Computed values

La3Y [I4/mmm] / r2SCAN / absorption of a small sphere in water (400 to 700 nm): 15 μm²/μm³ / absorption of a small sphere in water (700 to 1350 nm): 3.7 μm²/μm³
InSr [Cmcm] / r2SCAN / unscreened plasma energy of free electrons: 3.49 eV / least unscreened plasma energy over polarisations: 1.37 eV / lowest plasmon: 10.04 eV / plasmonic quality −ε1/ε2 at 633 nm: 0.32 / sunlight absorbed by an opaque piece: 42 % / daylight through a 10 nm film: 32 %
InScY4 [P2_1/m] / r2SCAN / states at the Fermi level per eV per atom of its element (Y 4d): 0.79 / states at the Fermi level per eV per atom of its element (Sc 3d): 0.93 / states at the Fermi level per eV per atom of its element (In 5s): 0.019 / states at the Fermi level per eV per atom of its element (In 5p): 0.31
Ag4AlZn [Cmmm] / r2SCAN / electrons per atom (filled shells, Ag 4d): 9.8 / band centre from the Fermi level (filled shells, Ag 4d): -5.36 eV / electrons per atom (filled shells, Zn 3d): 10 / band centre from the Fermi level (filled shells, Zn 3d): -7.91 eV / electrons per atom (filled shells, Al 3p): 2.9 / band centre from the Fermi level (filled shells, Al 3p): -3.63 eV
Ga4IrPd2Sr [R-3m] / r2SCAN / interband ε2 (0.5 eV): 24 / interband ε2 (0.75 eV): 27 / interband ε2 (1 eV): 21 / interband ε2 (1.25 eV): 15 / interband ε2 (1.5 eV): 23 / interband ε2 (2 eV): 12
trinickel phosphide (Ni3P) [Cmcm] / r2SCAN / mean Bader basin volume (Ni): 10.3 Å³ / mean Bader basin volume (P): 11.9 Å³
CoMn2O9Sr4 [P1] / r2SCAN+U / mean Bader charge (Sr): 1.61 e / mean Bader charge (Co): 1.29 e / mean Bader charge (Mn): 1.94 e / mean Bader charge (O): -1.29 e
V4C2SbAs [P-6m2] / r2SCAN / nearest neighbours (V–C): 2.05 Å / nearest neighbours (V–As): 2.52 Å / nearest neighbours (V–Sb): 2.84 Å
KLiNpTe3 [P21/m] / r2SCAN+rVV10 / electrons per atom (filled shells, K 3p): 6.0 / band centre from the valence band top (filled shells, K 3p): -13.48 eV / electrons per atom (filled shells, Np 6d): 2.4 / electrons per atom (filled shells, Np 5f): 4.0 / band centre from the valence band top (filled shells, Np 5f): -0.83 eV / electrons per atom (filled shells, Te 5s): 1.7
La2Cu2Au3 [Cmcm] / r2SCAN / nearest neighbours (Cu–Au): 2.61 Å / nearest neighbours (La–Au): 3.08 Å
Sc5Zr2 [C2/c] / r2SCAN / elastic constant (C44): 38.4 GPa / elastic constant (C55): 39.9 GPa / elastic constant (C66): 35.0 GPa / elastic constant (C15): -2.2 GPa / elastic constant (C25): -3.7 GPa / elastic constant (C35): -1.1 GPa
Ti6GaSn2 [P-62m] / r2SCAN / states at the Fermi level: 0.70 per eV per atom
Ag5Ca4Sn3 [Cm] / r2SCAN / states at the Fermi level per eV per atom of its element (Ca 3d): 0.32 / states at the Fermi level per eV per atom of its element (Ag 4d): 0.029 / states at the Fermi level per eV per atom of its element (Sn 5s): 0.019 / states at the Fermi level per eV per atom of its element (Sn 5p): 0.32
CrNiRh6 [P4/mmm] / r2SCAN / net moment: 0.0 μB/atom
F4HgRb [C2/c] / r2SCAN / energy above hull: 0.0 meV/atom / cohesive energy: 2.71 eV/atom / density: 5.44 g/cm³ / formation energy with spin-orbit coupling: -1.933 eV/atom
Sr2MnPd3Sn4 [P-4m2] / r2SCAN / largest spin moment within a sphere: 4.01 μB